First-principles data

According to r²SCAN, Co1 Hf4 Zn1 (P4/mmm) has a net magnetic moment μ of 0.14 μB per atom. According to PBEsol, a (110) film of Y2NiIn (about 7 Å thick (on the ordered crystal's own axes), with Mg for the outermost In) has an electron work function of 3.40 eV. At the HSE06 level, the ordered LiBr0.5I0.5 (110) surface (I-42d) (6.4 Å thick film) shows a valence band maximum below the vacuum level of 7.26 eV. According to r2SCAN+rVV10, Au substituting for Al in gamma′-Ni3Al (Pm-3m) (1 in 8) has a substitution energy E_sub of 2.68 eV. According to PBEsol, gillardite (H6Cu3NiO6Cl2) has a D(E) averaged from about 0.4 eV below to about 0.4 eV above E_F of 0.296 states/eV per atom, a near-E_F spin polarization of 19.77 % and a maximum spin magnetic moment on a single atom of 1.360 μ_B. According to r²SCAN, Al6 La2 Zn3 (P-62m) has a calculated band-gap energy of 0.00 eV. At the r2SCAN+SOC level, the Ga2 Hf6 Pd1 (10-10) surface (P-62m) (20.2 Å thick film) shows a D(E) averaged from about 0.2 eV below to about 0.2 eV above E_F of 0.892 states/eV per atom. At the HSE06 level, GaAl3N3As (P3m1) shows a D(E) averaged from about 0.4 eV below to about 0.4 eV above E_F of 0.069 states/eV per atom. At the r2SCAN+rVV10 level, Al1 Co3 Zr2 (P63/mmc) shows a formation energy per atom of -0.35 eV per atom. According to r2SCAN+D3(BJ), Zn7Al (I4/mmm) has a calculated band-gap energy of 0.00 eV. In experiments on Co2 Mn1 Sn1 (Fm-3m), the ordered moment is 3.6 μB (L2_1, for Mn). At the LDA level, Co2 Mn1 Sn1 (Fm-3m) shows a D(E) averaged from about 0.4 eV below to about 0.4 eV above E_F of 0.524 states/eV per atom, a near-E_F spin polarization of 27.53 % and a maximum spin magnetic moment on a single atom of 3.029 μ_B. According to PBEsol, the (001) surface of Co2C (Pnnm) (7.1 Å film) has a net magnetic moment μ of 0.33 μB per atom. At the r2SCAN+D3(BJ)-ATM level, Ge6 Mg5 O24 Zn7 (P1) shows an ε_∞ (isotropic average) of 2.996 and a directionally averaged long-wavelength refractive index of 1.731. According to LDA, Au1 Mn3 Ta2 (P63/mmc) has a D(E) averaged from about 0.4 eV below to about 0.4 eV above E_F of 1.014 states/eV per atom. According to LDA, Te_I in I4 S1 Tl6 (P4/mnc) (1 out of 16) (remark: doubtful) has a total magnetization of the cell of 0.373 μ_B and a maximum spin magnetic moment on a single atom of 0.176 μ_B. According to PBE0@PBE, a two-dimensional (2D) nanosheet of ordered GeS0.5Se0.5 (Pmc21) (N = 2 layers) (remark: doubtful) has an electron affinity (EA) of 2.97 eV. At the HSEsol level, Al1 Ga2 Zr6 (P-62m) shows a D(E) averaged from about 0.2 eV below to about 0.2 eV above E_F of 0.806 states/eV per atom. According to PBEsol, V_Co× in a sheet of Co1 I1 Te1 (36-atom supercell) has a height difference Δz between the highest and lowest atoms of 3.195 Å, a mean outward NN displacement Δr around the defect of 0.050 Å and a largest atomic shift in the host crystal of 0.503 Å. At the TASK level, Na substituting for Ga in wurtzite GaN (P63mc) (1 in 18) shows a total magnetization of the cell of 2 μ_B and a maximum spin magnetic moment on a single atom of 0.324 μ_B. According to PBEsol, the Cu1 Ni4 (110) surface (I4/m) (11.7 Å thick film) has an electron work function of 4.65 eV. At the rSCAN level, the Hg1 Se1 Sn1 (11-20) surface (P3m1) (10.3 Å thick film) shows an electron affinity (EA) of 3.73 eV. According to r²SCAN, Cs substituting for Ba in Ba2IrGaN (P4/mmm) (1 in 12) has a cell parameter a of 5.915 Å, a unit-cell parameter c of 3.739 Å, an average distance from the dopant site to its 2 nearest neighbors of 3.108 Å and a per-atom volume change ΔV/V_0 of 1.303 %. According to HSE06, Al_In× (site 1 of 3) in Al1 As8 Ga4 In3 (Amm2) (32-atom supercell, referenced to the pure elements) (remark: doubtful: it includes the strain energy of another functional's geometry) has a ΔE_f of -0.63 eV. According to PET-OMat-S (machine-learned potential), Fe_Ni in Ca1 Ni4 Sn2 (I4/mcm) (1 out of 16) has a substitution energy E_sub of 0.71 eV.